Crystal & Space group & Case & Functional & Remark & Result \\
\hline
Hf2Ni3IrSi4 & P-4m2 & 193Ir Mössbauer spectrum & r2SCAN & - & isomer shift (IS) at the Ir site relative to Ir metal 0.48 mm/s \\
Fe2Co & I4/mmm & - & r2SCAN & - & bulk modulus B0 196 GPa \\
YPd2Sn2 & P4/nmm & - & r2SCAN & - & shear modulus 20.7 GPa; Young modulus 58.2 GPa; Poisson's ratio (μ) 0.41; density ρ 8.30 g cm⁻³; incompressibility K 103 GPa; A^U 0.22 \\
Mn2P & P4/nmm & - & r2SCAN & - & CIE 1976 lightness 78; a* value -1; CIELAB yellow-blue coordinate b* 5; CIELAB chroma C* 5 \\
Ca3Mn2Cu2Sb4 & P-3m1 & - & r2SCAN & - & main component Vzz of the EFG tensor at Mn -0.90 ×10²¹ V/m²; asymmetry parameter of the electric field gradient at Mn 0.00; absolute value of eQV_zz/h at the manganese nucleus 7.15 MHz; max. NQR freq. (Mn) 2.15 MHz; main component Vzz of the EFG tensor at Cu 6.71 ×10²¹ V/m²; asymmetry parameter of the electric field gradient at Cu 0.00 \\
CrOF3 & P4_1 & - & r2SCAN+U & elastically unstable & density ρ 3.53 g cm⁻³ \\
Ba2TaN3 & C2/c & - & r2SCAN & - & energy separation ΔE to the next valence band 0.00 eV \\
RbAcSnSe3 & P2_1/m & - & r2SCAN+rVV10 & - & mean Bader charge on rubidium atoms 0.82 e; mean Bader charge on actinium atoms 1.99 e; mean Bader charge on tin atoms 0.72 e; mean Bader charge on selenium atoms -1.17 e \\
KCuUSe4 & P2_1/m & - & r2SCAN+rVV10 & - & average Bader volume of K 20.8 Å^3; average Bader volume of Cu 13.6 Å^3; average Bader volume of U 19.7 Å^3; average Bader volume of Se 30.0 Å^3 \\
CsRbNiCl4 & P21/m & - & r2SCAN+U+rVV10 & - & electron effective mass mn* (density of states) 24 mₑ; Nc at 300 K 2.9e+21 cm⁻³; E(next same-spin CB) − E(lowest CB) 0.00 eV; hole effective mass mp* 6.2 mₑ; hole DOS effective mass 4.9 mₑ; effective valence band density of states (300 K) 2.7e+20 cm⁻³ \\
Ti5MnSb2 & I4/mcm & - & r2SCAN & - & electronic density of states at the Fermi level N(EF) 0.93 per eV per atom \\
P3-NaVS2 & - & - & r2SCAN & - & energy above hull (E_hull) 20 meV/atom; cohesive energy 4.22 eV atom⁻¹; density ρ 3.15 g cm⁻³ \\